Compound  Symmetry  System  Method  Result
Zr2Cu5Zn5  Pmmm  -  r2SCAN  Fermi-level DOS projected onto Zr 4d orbitals (per eV per Zr atom) 0.91; Fermi-level DOS projected onto Cu 3d orbitals (per eV per Cu atom) 0.080; Fermi-level DOS projected onto Zn 3d orbitals (per eV per Zn atom) 0.008
C8H13BaCoNO10  P-1  -  r2SCAN+U+rVV10  magnetic moment 0.09 μB per atom
Lu2CuGe4O12  P-1  -  r2SCAN+U  Bader partial charge averaged over Lu sites 2.27 e; Bader partial charge averaged over Cu sites 1.29 e; Bader partial charge averaged over Ge sites 2.49 e; Bader partial charge averaged over O sites -1.32 e
CaIr3Sn2  P6/mmm  119Sn Mössbauer spectrum  r2SCAN  Sn Mössbauer shift δ (w.r.t. CaSnO3 or SnO2) 1.42 mm/s; Sn quadrupole splitting 1.24 mm/s; electric field gradient Vzz at Sn -15.0 ×10²¹ V/m²; tin electric field gradient (EFG) asymmetry parameter 0.00